BaCa2Y in P4/mmm by r²SCAN -> ρλ figure of merit for basal-plane transport 24.33 10⁻¹⁶ Ω m², c-axis resistivity–mean free path product 39.69 10⁻¹⁶ Ω m²